[a mean-field microkinetic model on RPBE//rev-vdW-DF2 (worse than guessing on published processes)] Rh(acac)(CO)2/purge/O3/purge/H2/purge sequence for thermal ALD of Rh on Rh(100), doses: 10 Pa for 2 s then 100 Pa for 10 s then 100 Pa for 10 s, with 5 s purges, acac: acetylacetonate (remark: this model missed its lab check; the model has no sink for the precursor's carbon, so any that stays limits growth; no sign that the precursor is stable; saturation is unsure, as dense layers rebuild the surface; near this end, the outcome rests on a by-product's vapour pressure, which is very unsure; near this end, etching may be this functional's error): T_max of the ALD window (temperature scan from 50 to 400 °C) = 375 °C
[a mean-field microkinetic model on r2SCAN+rVV10//rev-vdW-DF2 (worse than guessing on published processes)] ABC-type thermal ALD process Ru(EtBz)(CHD) → O3 → H2 for Ru on Ru(10-11), doses: 10 Pa for 2 s then 100 Pa for 10 s then 100 Pa for 10 s, with 5 s purges, PhEt: ethylbenzene, chd: 1,3-cyclohexadiene (remark: this model missed its lab check; the model has no sink for the precursor's carbon, so any that stays limits growth; no sign that the precursor is stable; saturation is unsure, as dense layers rebuild the surface): T_max of the ALD window (temperature scan from 50 to 400 °C) = 400 °C
[a mean-field microkinetic model on optB88-vdW//rev-vdW-DF2 (worse than guessing on published processes)] thermal ALD of Mo on Mo(111) using CpMo(CO)2(NO) followed by H2O, doses: 10 Pa for 2 s then 100 Pa for 10 s, with 5 s purges (remark: this model missed its lab check; the precursor already loosens a ligand as it lands; the model has no sink for the precursor's carbon, so any that stays limits growth; no sign that the precursor is stable; saturation is unsure, as dense layers rebuild the surface): T_max of the ALD window (temperature scan from 50 to 400 °C) = 400 °C
[a mean-field microkinetic model on rev-vdW-DF2 (worse than guessing on published processes)] thermal ALD of Ir on Ir(100) using Ir(EtCp)(CHD) and N2H4, doses: 10 Pa for 2 s then 100 Pa for 10 s, with 5 s purges, chd: 1,3-cyclohexadiene (remark: this model missed its lab check; the model has no sink for the precursor's carbon, so any that stays limits growth; no sign that the precursor is stable; rests on which adsorbates are assumed to crowd each other; the precursor may go on decomposing, so the real window may end far lower; the film may be impure): T_max of the ALD window (temperature scan from 50 to 400 °C) = 400 °C
[a mean-field microkinetic model on r2SCAN+rVV10//rev-vdW-DF2 (worse than guessing on published processes)] thermal ALD of Pt on Pt(111) from Pt(CH3)3Cp, then HI, then H2, doses: 10 Pa for 2 s then 100 Pa for 10 s then 100 Pa for 10 s, with 5 s purges (remark: this model missed its lab check; the precursor already loosens a ligand as it lands; the model has no sink for the precursor's carbon, so any that stays limits growth; no sign that the precursor is stable; the window has gaps): T_max of the ALD window (temperature scan from 50 to 400 °C) = 400 °C
[a mean-field microkinetic model on r2SCAN+rVV10//rev-vdW-DF2 (worse than guessing on published processes)] thermal ALD of Cu on Cu(111) from [Cu(Me-amd)]2, then O3, then H2, doses: 10 Pa for 2 s then 100 Pa for 10 s then 100 Pa for 10 s, with 5 s purges, Me-amd: N,N'-dimethylacetamidinate (remark: this model missed its lab check; the precursor already loosens a ligand as it lands; the model has no sink for the precursor's carbon, so any that stays limits growth; no sign that the precursor is stable; saturation is unsure, as dense layers rebuild the surface): T_max of the ALD window (temperature scan from 50 to 400 °C) = 75 °C